perovskite-type YRh3B(111) surface, outermost layer a half-occupied layer of B, subsurface YRh3 / DFT-r2SCAN / outer atoms move out from slab middle (B) -0.16 Å
Nb4O5 (niobium oxide) (P4_2/nmc), (201) surface, outermost layer 2 O, subsurface O, 2 O and Nb / DFT-r2SCAN / outer atoms move out from slab middle (O) -0.04 Å
Ag2CuSbS4(101) surface (I-42m), outermost layer a half-occupied layer of Cu, subsurface S / DFT-r2SCAN / outer atoms move out from slab middle (Cu) -1.05 Å
Ti-Bi compound TiBi2 (Fddd), (010) surface, outermost layer a half-occupied layer of Ti2Bi2, subsurface Bi / DFT-r2SCAN / outer atoms move out from slab middle (Ti) -0.31 Å / outer atoms move out from slab middle (Bi) 0.07 Å
potassium tetrafluoroargentate(II) (P2_1/c), (010) surface, outermost layer F, subsurface K / DFT-r2SCAN / outer atoms move out from slab middle (F) -0.04 Å
YNiAl3 (Pnma), (100) surface, ending in Al over NiAl / DFT-r2SCAN / outer atoms move out from slab middle (Al) -0.07 Å
Ag2Pd(NO2)4 (P21/c), (001) surface, ending in O (out of AgN2O) over O, AgN2 (out of AgN2O) and 3 O / DFT-r2SCAN / outer atoms move out from slab middle (O) -0.01 Å
CuAuSn (I4/mmm), (110) surface, ending in half a plane of Cu over AuSn / DFT-r2SCAN / outer atoms move out from slab middle (Cu) -0.57 Å
Ta-Pt compound TaPt2 (Cmcm), (001) surface, outermost layer TaPt2, subsurface TaPt2 / DFT-r2SCAN / outer atoms move out from slab middle (Ta) -0.08 Å / outer atoms move out from slab middle (Pt) -0.05 Å
CsLaP4O12(001) surface (P2_1), outermost layer O (out of PO), subsurface P (out of PO) and O / DFT-r2SCAN / outer atoms move out from slab middle (O) -0.03 Å
calcium tantalum oxynitride(100) surface (Pmc2_1), outermost layer a half-occupied layer of CaO, subsurface O / DFT-r2SCAN / outer atoms move out from slab middle (Ca) -0.10 Å / outer atoms move out from slab middle (O) -0.05 Å
RhIr5B4 (C2/m), (100) surface, ending in 2 Ir over B / DFT-r2SCAN / outer atoms move out from slab middle (Ir) -0.03 Å